With DFT (r2SCAN), we obtain for tetragonal Pd<sub>14</sub>VHf (P4/mmm, tetragonal) a volume magnetization μ<sub>0M</sub> of 0.070 T and a spin polarization at the Fermi level of 15 %.
With r²SCAN+rVV10 shifted to the HSE06 gap, we obtain for triclinic C<sub>24</sub>H<sub>14</sub>O<sub>4</sub> (P-1, triclinic) a threshold energy for direct absorption of 1 per micrometer of 3.83 eV, a calculated absorption onset relative to the band gap of 0.35 eV, a threshold energy for direct absorption of 10 per micrometer of 4.33 eV, a coefficient of direct absorption for 589 nm light of 0.00 per μm and a limiting efficiency of a 0.5-micrometre-thick solar cell based on the direct absorption spectrum of 0.5 %.
Calculations on CuCr4RhSe8 (F-43m) with DFT (r2SCAN) yield a density ρ of 5.90 g/cc.
With r²SCAN+U, we obtain for monoclinic PuLi<sub>5</sub>O<sub>5</sub> (C2/m, monoclinic) an atomic volume of 11 Å³/atom.
With DFT (r2SCAN), we obtain for trigonal Ca<sub>2</sub>K<sub>2</sub>Ge<sub>2</sub>O<sub>7</sub> (P-31m, trigonal) a magnitude of C<sub>Q</sub>(Ca) of 0.555 MHz, a max. NQR freq. (Ca) of 0.119 MHz, an electric field gradient V<sub>zz</sub> at Ge of 10.1 ×10²¹ V/m², a germanium electric field gradient (EFG) asymmetry parameter of 0.00, a magnitude of C<sub>Q</sub>(Ge) of 47.8 MHz and a max. NQR freq. (Ge) of 7.96 MHz.
With r²SCAN+U, we obtain for triclinic UTlCs<sub>2</sub>I<sub>8</sub> (P-1, triclinic) a net magnetization of 0.0 μB/atom.
Calculations on Ir-193 Mossbauer data on orthorhombic Zn<sub>8</sub>Pd<sub>2</sub>Ir (Immm, orthorhombic) with DFT (r2SCAN) yield an Ir Mössbauer isomer shift with respect to iridium metal of -0.57 mm/s.
Calculations on monoclinic Pt<sub>4</sub>PdTa (C2/m, monoclinic) with DFT (r2SCAN) yield a DOS at the Fermi level (SOC included) of 0.52 per eV per atom.
With DFT (r2SCAN), we obtain for tetragonal NbTi<sub>2</sub>Si<sub>2</sub> (P4/mbm, tetragonal) a volume-normalized absorption cross section of a small nanosphere in water (400–700 nm) of 13 μm²/μm³ and a volume-normalized absorption cross section of a small nanosphere in water (700–1350 nm) of 5.2 μm²/μm³.
Calculations on monoclinic PaLiNaSe<sub>3</sub> (P2<sub>1</sub>/m, monoclinic) with r²SCAN+rVV10 yield a modulus of the Pa atomic spin moment with SO coupling of 0.85 Bohr magnetons.
Calculations on monoclinic RuCd<sub>2</sub>MgO<sub>6</sub> (P2<sub>1</sub>/c, monoclinic) with DFT (r2SCAN) yield a density of electronic states at ε<sub>F</sub> of 0.38 per eV per atom.
Calculations on tetragonal Al<sub>8</sub>Cu<sub>4</sub>Pr (I4/mmm, tetragonal) with DFT (r2SCAN) yield a plasma energy of 4.43 eV, an rms electron group velocity at E<sub>F</sub> of 6.99 ×10⁵ m/s, a ρ<sub>0λ</sub> product of 18.4 ×10⁻¹⁶ Ω m², a plasma frequency along the direction where it is lowest of 4.36 eV, a largest intraband plasma frequency of 4.56 eV and a figure of merit ρλ along the optimal transport axis of 17.0 ×10⁻¹⁶ Ω m².